Computed values

r2SCAN+rVV10 predicts that cubic Cs$_{2}$AgYbCl$_{6}$ [Fm$\bar{3}$m, cubic] has a size of the spin moment per ytterbium atom with spin-orbit interaction included of 0.71 μB.
DFT (r2SCAN) predicts that monoclinic LiO$_{2}$ [P2$_{1}$/c, monoclinic] has a ρλ figure of merit along the worst transport axis of 654 ×10⁻¹⁶ Ω m² and a current spin polarization of -100 %.
r2SCAN+U gives monoclinic Li$_{2}$Mo(PO$_{4}$)$_{2}$ [Cc, monoclinic] an electron effective mass along b of 6.2 m_0.
DFT (r2SCAN) predicts that monoclinic La$_{8}$FeIn$_{2}$ [C2/m, monoclinic] has an electron occupation of the 5s subshell per indium atom of 1.2, a band center ε_5s − E$_{F}$ of occupied In states of -5.32 eV, an electron occupation of the 5p subshell per indium atom of 2.2 and a band center ε_5p − E$_{F}$ of occupied In states of -1.32 eV.
DFT (r2SCAN) gives rhombohedral Sc$_{2}$Fe$_{3}$Co [R$\bar{3}$m, rhombohedral] a mean atomic volume of 14.5 Å3/atom.
DFT (r2SCAN) predicts that orthorhombic Ca$_{2}$Ag$_{3}$Sn [Fmmm, orthorhombic] has a R(450 nm) of 63 %, a R(550 nm) of 57 %, a R(633 nm) of 57 % and a R(650 nm) of 57 %.
DFT (r2SCAN) gives Na2MoO4 [Fddd] a density-of-states mass of conduction electrons of 2.4 m_0, a CB effective density of states at 300 K of 9.4e+19 per cm³, a splitting between the lowest and second-lowest conduction bands of 0.17 eV, a m$_{h}$* of 5.9 m_0, a density-of-states mass m$_{d}$* for holes of 10 m_0 and an effective DOS N$_{v}$ (T = 300 K) of 8.5e+20 per cm³.
r2SCAN+U gives trigonal PbAcPuO$_{6}$ [P$\bar{3}$1c, trigonal] an E$_{hull}$ of 220 meV atom⁻¹ and a density of 8.55 g/cm3.
DFT (r2SCAN) gives cubic HfIrPdAl [F$\bar{4}$3m, cubic] an ε$_{2}$^inter(0.5 eV) of 43, an ε$_{2}$^inter(0.75 eV) of 54, an ε$_{2}$^inter(1 eV) of 37, an ε$_{2}$^inter(1.25 eV) of 15, an ε$_{2}$^inter(1.5 eV) of 9.8 and an ε$_{2}$^inter(2 eV) of 12.
DFT (r2SCAN) predicts that tetragonal Ir$_{2}$TaIn [P4/mmm, tetragonal] has a N(E$_{F}$) including spin-orbit coupling of 0.52 per eV per atom.
hybrid DFT (HSE06) gives triclinic Rb$_{2}$SbCl$_{3}$F$_{2}$ [P$\bar{1}$, triclinic] a computed smallest direct gap of 3.78 eV, a computed E$_{gap}$ with SO coupling of 3.69 eV and a computed smallest direct gap including spin–orbit coupling (SOC) of 3.73 eV.
DFT (r2SCAN) gives orthorhombic MgRh$_{2}$Pt [Imma, orthorhombic] a free-carrier plasma frequency of 6.20 eV, a √⟨v_F²⟩ of 5.06 ×10⁵ m/s, a ρλ of 7.10 ×10⁻¹⁶ Ω m², a smallest intraband plasma frequency of 5.39 eV, a max. plasma freq. of 7.11 eV and a resistivity scaling figure of merit ρλ for the best axis of 5.65 ×10⁻¹⁶ Ω m².
r2SCAN+rVV10 shifted to the HSE06 gap predicts that UAc2Tl3Te6 [C2/m, #12] has a computed excess of the optical onset over the energy gap of 0.18 eV, a direct absorption onset at α = 10 μm⁻¹ of 3.48 eV, an absorption coefficient at 589 nm from direct transitions of 7.2 per μm and an ideal solar cell efficiency for a 0.5 μm thick absorber with direct absorption only of 23.9 %.
DFT (r2SCAN) predicts that tetragonal MgZn$_{2}$Al$_{2}$ [I4/mmm, tetragonal] has a mean Bader charge on magnesium atoms of 1.58 e, a mean Bader charge on zinc atoms of -1.49 e and a mean Bader charge on aluminum atoms of 0.70 e.
DFT (r2SCAN) gives monoclinic C$_{14}$H$_{22}$O$_{4}$ [P2$_{1}$, monoclinic] a band gap E$_{g}$ neglecting spin-orbit coupling (r2SCAN) of 6.05 eV.
r2SCAN+rVV10 gives monoclinic NaTl$_{2}$In$_{3}$I$_{6}$ [C2/m, monoclinic] a mean Bader charge on sodium atoms of 0.86 e, a mean Bader charge on thallium atoms of 0.58 e, a mean Bader charge on indium atoms of 0.63 e and a mean Bader charge on iodine atoms of -0.65 e.
DFT (r2SCAN) gives hexagonal Mo$_{2}$GaB [P6$_{3}$/mmc, hexagonal] a PDOS(E$_{F}$) of molybdenum 4d orbitals per eV per atom of Mo of 0.87, a PDOS(E$_{F}$) of gallium 4s orbitals per eV per atom of Ga of 0.002, a PDOS(E$_{F}$) of gallium 4p orbitals per eV per atom of Ga of 0.13 and a PDOS(E$_{F}$) of boron 2p orbitals per eV per atom of B of 0.033.
DFT (r2SCAN) gives cubic ScMn$_{3}$C [Pm$\bar{3}$m, cubic] a first-neighbor distance r(Mn–C) of 2.02 Å and a first-neighbor distance r(Sc–Mn) of 2.86 Å.
DFT (r2SCAN) gives Cs4Au7Sn2 [R-3m] a R(450 nm) of 47 %, a R(550 nm) of 35 %, a R(633 nm) of 29 % and a R(650 nm) of 31 %.
hybrid DFT (HSE06) gives monoclinic Lu$_{2}$WO$_{6}$ [P2/c, monoclinic] a computed smallest direct gap of 4.75 eV, a computed E$_{gap}$ with SO coupling of 4.66 eV and a computed smallest direct gap including spin–orbit coupling (SOC) of 4.66 eV.
DFT (r2SCAN) gives hexagonal Ti$_{5}$Sb$_{3}$P [P6$_{3}$/mcm, hexagonal] a DOS at the Fermi level of 0.70 per eV per atom.
r2SCAN+U shifted to the HSE06 gap predicts that BiMg30NiO32 [Pmmm] has a RI at 589 nm (along a) of 1.79, a real part of the refractive index for E ∥ b at 589 nm of 1.80 and a c-axis refractive index at 589 nm of 1.80.
r2SCAN+U predicts that orthorhombic EuNpO$_{3}$ [Pnma, orthorhombic] has a first-neighbor distance r(Np–O) of 2.25 Å and a first-neighbor distance r(Eu–O) of 2.43 Å.
DFT (r2SCAN) predicts that orthorhombic Na$_{2}$NpTeO$_{7}$ [Ama2, orthorhombic] has a total magnetic moment per atom of 0.00 Bohr magnetons per atom.